DFT results

According to vdW-DF-cx, a neutral As vacancy (site 3 of 3) in calcium platinum copper arsenide Ca₂Pt₃CuAs₄ (P-4m2, #115) (30-atom supercell) has an electronic density of states near the Fermi level (within about 0.4 eV) of 0.435 states/eV per atom.

According to PBEsol, Ga substituting for Co in Ru3CoAl4 (P4/mmm) (1 in 4) has an electronic density of states near the Fermi level (within about 0.4 eV) of 0.643 states/eV per atom.

According to r2SCAN, the Y-Pd-Zn compound YPd₆Zn₅ (Cmmm, #65) has an electronic density of states near the Fermi level (within about 0.4 eV) of 0.291 states/eV per atom.

At the SOGGA level, the La-Zn-Ag compound La₂ZnAg₇ (Amm2, #38) shows an electronic density of states near the Fermi level (within about 0.4 eV) of 0.608 states/eV per atom.